Formula, Symmetry, Case, Functional, Remark, Result
reaction Mo((CH3)3CN)2(N(CH3)2)2* → Mo(CH3C(CH2)(CH3)N)((CH3)3CN)(N(CH3)2)2* + H* on Mo(110) precovered with 9.1 O per nm², -, 1.75 nm² surface supercell, harmonic transition-state theory on r2SCAN+rVV10//rev-vdW-DF2, "the same calculation in rev-vdW-DF2 missed its lab check on clean surfaces' barriers; the layer rearranges into a higher form than its reference, and a lower one may exist; may be too fast, as any rise to the separated fragments isn't counted", lg(k_fwd/s⁻¹) at 200 °C -0.1; lg(k_fwd/s⁻¹) at 300 °C 2.2; lg(k_fwd/s⁻¹) at 400 °C 3.8
α-quartz SiO₂, "P3₂21, no. 154", "C-Ga pair (C_Si–Ga_Si), charge 0, spin 1/2, about C1 symmetry, nucleus: O with 1 Si at 1.66 Å, with the most spin", HSE06, -, ¹⁷O A-tensor eigenvalue of smallest magnitude 96.5 MHz; principal component of A(¹⁷O) with the second-largest magnitude 98.2 MHz; oxygen-17 hyperfine interaction tensor eigenvalue farthest from zero -308 MHz; core-polarization contribution to the ¹⁷O isotropic hyperfine coupling constant 113 MHz
free pair of neutral tellurium and mercury atoms, -, "pair energy minus the sum of the isolated-atom energies, lowest state found", scalar-relativistic r2SCAN, not checked against measurements, E_int at R = 0.9 Å 557.4 eV; E_int at R = 1 Å 354.3 eV; E_int at R = 1.1 Å 225.8 eV; E_int at R = 1.2 Å 144.6 eV; E_int at R = 1.3 Å 93.24 eV; E_int at R = 1.4 Å 60.42 eV
"O-precovered Ru(0001) (0.25 ML, hcp sites, 2×2)", -, "Cl atom (in Cl2Si; bonded to Si) of reacted SiCl4 (split into Cl2Si (on O and Ru) and 2 × Cl (on Ru)), adsorbate coverage of 0.99 per nm²", r2SCAN on r2SCAN+rVV10 geometries, other products may be lower, "ground-state QTAIM charge of Cl -0.74 e; Bader atomic charge q(Cl) in the core-hole final state, hole charge counted -0.04 e; Bader electrons gained by the adsorbate upon core-hole creation (overestimates the charge transfer) 0.75"
Ta(NH₂)F₂* on the N-terminated ε-TaN(101̄1) surface, -, -, rev-vdW-DF2, this method missed its lab check, "formation energy referenced to solid Ta and gas-phase HF, NH₃ and H₂ -5.35 eV"
"AlN(0001) with every outermost Al atom capped, 75% by NH₂ and 25% by NH₃", -, "reaction N-H* + Ru(C6H6)(chd) → N-Ru(C6H6)(chd·H)* (Ru(C6H6)(chd) = (benzene)(1,3-cyclohexadiene)ruthenium), 1.00 nm² surface unit cell", ωB97M-V//r2SCAN+rVV10, not checked against measurements; includes a surface proton's move; the polar slab has an unscreened field, "ΔE, separated reactants → adsorbed products, annealed surface 0.66 eV"
an isolated pair of neutral Se and Pb atoms, -, "lowest electronic state found, head-on collision, by centre-of-mass energy", scalar-relativistic PBE0, "not checked against measurements; lacks spin-orbit coupling, which matters here", internuclear separation at closest approach for E = 1 eV 1.872 angstrom; internuclear separation at closest approach for E = 3 eV 1.811 angstrom; internuclear separation at closest approach for E = 10 eV 1.668 angstrom; internuclear separation at closest approach for E = 30 eV 1.464 angstrom; internuclear separation at closest approach for E = 100 eV 1.194 angstrom
a-Zr₂Al₂O₇, -, "reaction Al-O + H2O → Al-OH + H-O of one molecule with one Al-O bond, at one 1.81 Å bond picked for a low transition state, with the attacked Al bonded to 5 O, and the leaving O to 1 Al and 2 Zr at angles of 101° and 125° to the bond, at the transition state", r2SCAN+rVV10, a learned potential made the glass; other bonds change too; the attacked bond doesn't fully break, "imaginary wavenumber ν̃‡ with the spectator glass atoms fixed 529 cm^-1; separation between the Al under attack and the departing O 1.92 angstrom; distance of the molecule's oxygen atom from the attacked aluminum atom 2.07 angstrom; O–H distance (O from the molecule, H the transferred atom) 1.14 angstrom; leaving O–transferred H separation 1.30 angstrom"
SiH₃* → SiH₂* + H* on the Ni/Si-terminated NiSi(010) surface (lattice parameters b < a < c), -, -, harmonic transition-state theory on RPBE//rev-vdW-DF2, a pose with a barely broken bond is lower, lg(k_fwd/s⁻¹) at 200 °C 8.0; lg(k_fwd/s⁻¹) at 300 °C 8.8; lg(k_fwd/s⁻¹) at 400 °C 9.4
"InGaZnO₄ (amorphous, quench rate = 270 K/ps)", -, "O atom (bonded to 1 In, 2 Ga and 1 Zn at 1.84 to 2.29 Å), pristine structure from quench run 1", HSE06 on r2SCAN geometries, such values missed their lab check; a learned potential made the glass, electric quadrupole coupling constant C_Q of the O-17 nucleus -2.04 MHz
"2×1-reconstructed Si(001), otherwise H-terminated", -, "reaction SiH2CH3* + H* → SiH2* + CH4(g) (elimination from an adsorbed fragment; the group's CH3 leaves with the other site's H) at neighbouring atoms of two dimers in one row (Si-SiH2CH3 and Si-H), surface cell area 2.36 nm²", transition-state theory on ωB97M-V//r2SCAN+rVV10 with a CCSD(T) cluster correction, not checked against measurements, "log10 of the rate coefficient for crossing the barrier, in s⁻¹, at 400 °C -10.5; log10 of the rate coefficient for crossing the barrier, in s⁻¹, at 600 °C -5.2; log10 of the rate coefficient for crossing the barrier, in s⁻¹, at 800 °C -1.9; log10 of the rate coefficient for crossing the barrier, in s⁻¹, at 1000 °C 0.4"
"amorphous SiOCN (hydrogen content 11 at.%, cell composition Si₄₀O₄₀N₁₈C₁₀H₁₄)", -, "one CO molecule, at one cell's bottleneck, in a ring of 11 Si, 1 C, 3 N and 7 O atoms, centred 2.24 Å from the nearest atom of the undisturbed glass, closest contact C to H 2.34 Å", rev-vdW-DF2 on r2SCAN+rVV10 geometries, "not checked against measurements; the glass is a bond-switching model; for the intact gas, which may also react with the glass", "activation energy of permeability (peak of the lowest-barrier path across the glass, gas-phase reference) 0.24 eV; diffusion energy barrier ΔE_diff (top of the easiest pathway through the glass, with the lowest-energy site as zero) 0.58 eV"